With PBE+D3(BJ), we obtain for Ge4S7Se [P3m1] a density ρ of 4.170 g/cm^3, an average nearest-neighbor distance of 2.430 Å, a lattice parameter a of 3.432 Å, a c of 23.19 Å and a mean separation ⟨d⟩ between germanium and its 6 closest neighbors of 2.435 Å.

With r2SCAN, we obtain for a (100)-oriented film of In6Al (approx. thickness 12 Å, Sn instead of the outermost In) an electron work function of 4.09 eV.

With PBEsol, we obtain for a Nb-on-Ti substitution (next to 2 Ag, 4 Cu and 8 Ti) in Ti2AgCu [P4mm, No. 99] (1 in every 16 substituted) a D(E) averaged from about 0.4 eV below to about 0.4 eV above EF of 0.614 states/eV per atom.

With PBEsol, we obtain for the (010) surface plane of WRuO4 [Cmmm, No. 65] (film 10.3 angstroms in thickness) a surface energy of 1.22 J/m².

With PBE, we obtain for a sheet of MoReS4 [Pm] (1 layer) a D(E) averaged from about 0.2 eV below to about 0.2 eV above EF of 0.509 states/eV per atom.

With HSE06, we obtain for the (110) surface plane of zinc-blende InN (film 10.6 angstroms in thickness) a theoretical E_gap of 1.06 eV. Measurements on bulk InN (zincblende, F-43m) find a band gap of 0.61 eV (direct).

Calculations on Sn3SiGe4 [P-43m, No. 215] with MACE-MPA-0 (machine-learned potential) yield a formation energy referenced to the F-43m phases of SiGe and SnGe of 39.08 meV atom⁻¹.

With PBE+D3(BJ), we obtain for a sheet of GeSiP2 [Cm] (2 layers) (remark: doubtful) an ionization energy of 4.94 eV.

With LDA, we obtain for the (0001) surface plane of Cu2ZrP2 [P-3m1, No. 164] (film 18.3 angstroms in thickness) (remark: doubtful: it includes the strain energy of another functional's geometry) a surface energy of 0.87 J/m².

With BLYP+D3, we obtain for the (100) surface of GaAl4P5 [I-4m2] (3.9 Å film) a CBM depth below vacuum of 3.23 eV.

With LAK, we obtain for the (11-20) surface plane of BeZn2S3 [P3m1, No. 156] (film 5.5 angstroms in thickness) (remark: doubtful: it includes the strain energy of another functional's geometry) a surface energy of 0.56 J/m².

Calculations on the (001) surface plane of Ru3Ga4 [C2/m, No. 12] (film 14.3 angstroms in thickness) with PBEsol yield a D(E) averaged from about 0.2 eV below to about 0.2 eV above EF of 0.817 states/eV per atom.

With PET-OMat-S (machine-learned potential), we obtain for the (11-20) surface of BaAu2 [P6/mmm] (4.8 Å film) a surface energy of 0.56 J/m².

Calculations on the (010) surface of MnRuP2 [Pmc21] (6.1 Å film) with PBE yield an electron work function of 4.24 eV.

Calculations on the (001) surface plane of rock-salt MgSe (film 16.3 angstroms in thickness) with rSCAN yield a CBM depth below vacuum of 3.11 eV.

With rev-vdW-DF2, we obtain for the (10-10) surface plane of hcp Tc (film 9.4 angstroms in thickness) a D(E) averaged from about 0.2 eV below to about 0.2 eV above EF of 1.026 states/eV per atom.

Calculations on the neutral Na vacancy in O3-NaScO2 [R-3m, No. 166] (supercell size: 28 atoms, reference: pure elements) with PBE yield a defect formation energy of 3.79 eV.

With PBEsol, we obtain for the (100) surface plane of PbSn4Se5 [I4/mmm, No. 139] (film 8.5 angstroms in thickness) an ionization energy of 4.52 eV.

With PBEsol, we obtain for Ba2Cl3F [Pmc21, No. 26] a bulk modulus of 36 GPa.

Calculations on BaSr2Zr2Nb2O12 [R3m, No. 160] with SevenNet-l3i5 (machine-learned potential) (remark: doubtful: the cell and its end members may not have kept one structure) yield a formation energy referenced to the R-3m phases of Sr3Zr2Nb2O12 and Ba3Zr2Nb2O12 of -1.860 meV atom⁻¹.

With LDA, we obtain for the (100) surface plane of TlGaSe2 [I4/mcm, No. 140] (film 11.7 angstroms in thickness) an ionization energy of 5.67 eV.

With PBE, we obtain for HfNi2GaAs [I4mm, No. 107] a lattice parameter a of 3.824 Å, a c of 10.19 Å, a density ρ of 9.820 g/cm^3, an average nearest-neighbor distance of 2.454 Å and a shortest interatomic contact of 2.331 Å.

Calculations on the (11-20) surface plane of CaIn2P2 [P63/mmc, No. 194] (film 6.0 angstroms in thickness) with PBEsol yield a theoretical E_gap of 0.00 eV.

Calculations on Ta2AsP [Pc, No. 7] with PET-OMat-S (machine-learned potential) yield a Debye temperature ΘD from the average sound velocity of 390.3 K.